We ran r²SCAN on tetragonal SnSc2O2 (105) (I4/mmm, tetragonal) and found that its electron work function is 3.85 eV.
We ran r²SCAN+rVV10 on monoclinic PdNb2Te6 (001) (C2/m, monoclinic) and found that its electron work function is 5.10 eV.
When tetragonal Cu4Th3P4O2 (105) (I4/mmm, tetragonal) is calculated with r²SCAN, the electron work function is 2.94 eV.
We ran r²SCAN on the (10-10) surface of Hf5Ag3N (P63/mcm) and found that its electron work function is 4.27 eV.